DFT results

formula; case; theory; remark; ΔE‡ relative to the separated reactants [eV]; surface reaction barrier starting from the adsorbed state [eV]; ΔETS, inhibited minus uninhibited surface, each at its best site [eV]
amorphous SiO2 with 4.1 OH per nm²; "reaction Mo(cht)(CO)3 → Mo(cht)(CO)2* + CO (Mo(cht)(CO)3 = tricarbonyl(cycloheptatriene)molybdenum) at a full inhibitor layer of (dimethylamino)trimethylsilane (bound by SiMe3(NMe2) + H* → SiC3H9* + C2H7N; 2.8 per nm²), less one molecule per cell,, 1.45 nm² cell"; rev-vdW-DF2//r²SCAN+rVV10; "not checked against measurements; from a constrained structure, not a true saddle; one patch of a glass that a learned potential made; the slab has a lower form"; 1.40; 2.09; 0.58